Calculated properties

Calculations on the band of the Ge-Si stretch of SiH3 bonded to Ge (2 modes per cell) at the reacting site after the step Si2H6(g) → SiH3* + SiH3* (at two bonded surface atoms (bare Ge and bare Ge)) on (110)-oriented silicon with hydrogen surface termination outside the reaction site (1.3 nm² cell) with r²SCAN+rVV10 (remark: the product may have lower forms) yield an avg. bond length (stretching bonds) of 2.394 angstrom and a longitudinal Cartesian force constant between the bonded atoms of 7.9 eV/Å².

Calculations on the band of the C-C stretch of CH bonded to two C and Hf (mixed with the bend of CH bonded to two C and Hf; the 2nd highest in wavenumber of 3 such; 6 modes per cell) at the reacting site after the step O-H* + Hf(MeCp)2Me(OMe) → O-Hf(MeCp)2(OMe)* + CH4 on α-cristobalite SiO2(101) with 4.9 single silanols per nm² (1.6 nm² cell) with GGA-PBEsol (remark: the product may have lower forms) yield an avg. bond length (stretching bonds) of 1.419 angstrom.

With rev-vdW-DF2, we obtain for the band of the Si-N stretch of NH2 bonded to Si (mixed with the motion of the slab's own bonds; 2 modes per cell) at the reacting site before the step N-H* + SiMe2(NMe2)2 → N-SiMe(NMe2)2* + CH4 on β-Si3N4(0001) surface terminated with 6.0 NH2 and 6.0 NH per nm² (1.5 nm² cell) an avg. bond length (stretching bonds) of 1.741 angstrom.